Computed values

| Compound | Case | Theory | Remark | Bond dissociation energy D_0 [eV] |
|---|---|---|---|---|
| dissociation of MoO₂ClI into MoOClI and O in the gas phase | - | B2GP-PLYP-D3(BJ)//ωB97X-D3(BJ) | not checked against measurements | 6.41 |
| dissociation of MoF₃Cl into MoF₂Cl and F in the gas phase | - | CCSD(T)//ωB97X-D3(BJ) | not checked against measurements | 4.51 |
| the gas-phase dissociation TiF4(SMe2) → TiF3(SMe2) + F | - | ωB97M-V//ωB97X-D3(BJ) | not checked against measurements | 5.27 |
| gas-phase dissociation NEtMe2 → CH2NMe2 + CH3 | parent molecule: ethyldimethylamine | B2GP-PLYP-D3(BJ)//ωB97X-D3(BJ) | not checked against measurements | 3.29 |
| the gas-phase dissociation BMe2(NEtMe) → BMe(NEtMe) + CH3 | - | PBE0-D3(BJ)//ωB97X-D3(BJ) | not checked against measurements | 4.20 |
| dissociation of NbOCl₃ into NbCl₃ and O in the gas phase | - | r2SCAN-D4//ωB97X-D3(BJ) | not checked against measurements | 7.67 |
| the gas-phase dissociation HfH2 → HfH + H | - | CCSD(T)//ωB97X-D3(BJ) | not checked against measurements | 2.83 |
| dissociation of BOCl₂ into BOCl and Cl in the gas phase | - | PBE0-D3(BJ)//ωB97X-D3(BJ) | not checked against measurements | 1.30 |
| gas-phase dissociation TiCpMe → TiCp + CH3 | - | CCSD(T)//ωB97X-D3(BJ) | not checked against measurements; a ground state's spin is unsure | 3.05 |
| gas-phase dissociation InMe(SH) → InMe + SH | - | r2SCAN-D4//ωB97X-D3(BJ) | not checked against measurements | 1.99 |
| gas-phase dissociation InH2(OSiMe3) → InH(OSiMe3) + H | - | B2GP-PLYP-D3(BJ)//ωB97X-D3(BJ) | not checked against measurements | 2.82 |
| dissociation of ScO(OH) into Sc(OH) and O in the gas phase | - | CCSD(T)//ωB97X-D3(BJ) | not checked against measurements | 6.55 |
| the gas-phase dissociation IrCp(py) → IrCp + pyridine | py: pyridine | PBE0-D3(BJ)//ωB97X-D3(BJ) | not checked against measurements | 3.61 |
| the gas-phase dissociation Sn(tBu)(NMe2) → Sn(NMe2) + tBu | - | B2GP-PLYP-D3(BJ)//ωB97X-D3(BJ) | not checked against measurements | 1.93 |
| the gas-phase dissociation CoO → Co + O | - | r2SCAN-D4//ωB97X-D3(BJ) | not checked against measurements | 4.50 |
| gas-phase dissociation TiCl3(OMe) → TiCl2(OMe) + Cl | - | B2GP-PLYP-D3(BJ)//ωB97X-D3(BJ) | not checked against measurements | 4.14 |
| the gas-phase dissociation GaCl2(NC4H8) → GaCl(NC4H8) + Cl | ligand: pyrrolidino | PBE0-D3(BJ)//ωB97X-D3(BJ) | not checked against measurements | 4.30 |
| dissociation of CH₂F into CH₂ and F in the gas phase | - | CCSD(T)//ωB97X-D3(BJ) | not checked against measurements | 5.08 |
| the gas-phase dissociation SiMe3(dmae) → SiMe3 + dmae | dmae: 2-dimethylaminoethoxo | ωB97M-V//ωB97X-D3(BJ) | not checked against measurements | 5.10 |
| gas-phase dissociation PMe2Ph → PMe2 + Ph | - | B2GP-PLYP-D3(BJ)//ωB97X-D3(BJ) | not checked against measurements | 3.59 |
| the gas-phase dissociation Se(NMe2)2 → Se(NMe2) + NMe2 | - | r2SCAN-D4//ωB97X-D3(BJ) | not checked against measurements | 1.54 |
| the gas-phase dissociation SnH2(NCMe) → SnH2 + MeCN | NCMe: acetonitrile | CCSD(T)//ωB97X-D3(BJ) | not checked against measurements | 0.57 |
| gas-phase dissociation AuMe(C2H4) → Au(C2H4) + CH3 | - | ωB97M-V//ωB97X-D3(BJ) | not checked against measurements | 3.29 |
| gas-phase dissociation LaH(OMe)2 → La(OMe)2 + H | - | ωB97M-V//ωB97X-D3(BJ) | not checked against measurements | 2.89 |
| dissociation of GeFI₃ into GeFI₂ and I in the gas phase | - | B2GP-PLYP-D3(BJ)//ωB97X-D3(BJ) | not checked against measurements | 2.44 |
| gas-phase dissociation MoO2MeCl → MoO2Cl + CH3 | - | CCSD(T)//ωB97X-D3(BJ) | not checked against measurements; some of this molecule's thresholds have a large triples correction | 2.97 |
| the gas-phase dissociation CoCp(PH3) → Co(PH3) + Cp | - | PBE0-D3(BJ)//ωB97X-D3(BJ) | not checked against measurements; a ground state's spin is unsure | 3.79 |
| gas-phase CF₃CHFCHF₂ fragmentation yielding CHF₂CHF and CF₃ | parent molecule: 1,1,1,2,3,3-hexafluoropropane | CCSD(T)//ωB97X-D3(BJ) | not checked against measurements | 4.09 |
| gas-phase dissociation AlMeI2 → AlI2 + CH3 | - | ωB97M-V//ωB97X-D3(BJ) | not checked against measurements | 3.49 |
| dissociation of TiCl₃(NH₃) into TiCl₂(NH₃) and Cl in the gas phase | - | ωB97M-V//ωB97X-D3(BJ) | not checked against measurements | 4.41 |
| gas-phase dissociation 1,3-C4H6 → CH2CHCHCH + H | parent molecule: 1,3-butadiene | CCSD(T)//ωB97X-D3(BJ) | not checked against measurements | 4.76 |
| gas-phase dissociation Si(OMe)2(OEt) → Si(OMe)2 + OEt | - | PBE0-D3(BJ)//ωB97X-D3(BJ) | not checked against measurements; a structure keeps a stray imaginary mode | 2.74 |